Calculations on a film of NbIr(100) [P4/mmm] on Ba2SnO4(001) [I4/mmm] with r2SCAN+rVV10 yield a shortest film–substrate distance of 1.99 angstrom and an interfacial dipole of 3.20 eV. With r2SCAN+rVV10, we obtain for a film of Hf2Te(001) [C2/m] on NbAs2(001) [C2/m] a shortest film–substrate distance of 2.67 angstrom and a V_CPD of -0.53 eV. With r2SCAN+rVV10, we obtain for a film of Ni3Sn4(100) [C2/m] on BeO(10-10) [P6_3mc] a shortest film–substrate distance of 1.93 angstrom and an interfacial dipole of 0.72 eV. Calculations on a film of Cu3Au(100) [Pm-3m] on Ca3BN3(110) [P4/mmm] with r2SCAN+rVV10 yield a shortest film–substrate distance of 1.97 angstrom and an interfacial dipole of 2.49 eV. With r2SCAN+rVV10, we obtain for a film of TaMoN(001) [P4/nmm] on InSb(100) [F-43m] a shortest film–substrate distance of 2.92 angstrom and an interfacial dipole of -1.49 eV. Calculations on a film of Ti5Te4(100) [I4/m] on BaZnF4(010) [Cmc2_1] with r2SCAN+rVV10 yield a shortest film–substrate distance of 1.91 angstrom and an interfacial dipole of 0.41 eV. Calculations on Fd-3m LaRh2(110) on Fd-3m La2Zr2O7(110) with r2SCAN+rVV10 yield a shortest film–substrate distance of 2.13 angstrom and an interfacial dipole of 1.07 eV. With r2SCAN+rVV10, we obtain for a film of TiW(111) [Fd-3m] [bcc (111)] on MgI2(01-11) [P-3m1] a shortest film–substrate distance of 2.74 angstrom and an interfacial dipole of -0.68 eV. Calculations on a film of Zr2Ni(101) [I4/mcm] on YF3(010) [Pnma] with r2SCAN+rVV10 yield a shortest film–substrate distance of 2.17 angstrom and an interfacial dipole of 0.52 eV. Calculations on a film of Nb3Si(110) [P4_2/n] on Te2O5(001) [P2_1] with r2SCAN+rVV10 yield a shortest film–substrate distance of 1.88 angstrom and an interfacial dipole of -0.95 eV. Calculations on a film of LaMg(100) [Pm-3m] on ThCu2P2(0001) [P-3m1] with r2SCAN+rVV10 yield a shortest film–substrate distance of 2.98 angstrom and an interfacial dipole of -1.91 eV. With r2SCAN+rVV10, we obtain for P21/m ZrTe3(001) on Pbam PbZrO3(001) a shortest film–substrate distance of 3.30 angstrom and an interfacial dipole of -0.16 eV. Calculations on P-3m1 Sb2Te(0001) on Pnma GeS(100) with r2SCAN+rVV10 yield a shortest film–substrate distance of 3.32 angstrom and an interfacial dipole of -0.08 eV. Calculations on a film of Ag(111) [Fm-3m] on Sb2Te2Se(0001) [R-3m] with r2SCAN+rVV10 yield a shortest film–substrate distance of 2.82 angstrom and an interfacial dipole of 0.41 eV. With r2SCAN+rVV10, we obtain for a film of Dy(10-10) [P6_3/mmc] on CuAlO2(01-12) [R-3m] a shortest film–substrate distance of 2.13 angstrom and an interfacial dipole of -0.08 eV. Calculations on a film of ScNi2(111) [Fd-3m] on CdSe(110) [F-43m] with r2SCAN+rVV10 yield a shortest film–substrate distance of 2.35 angstrom and an interfacial dipole of -0.60 eV.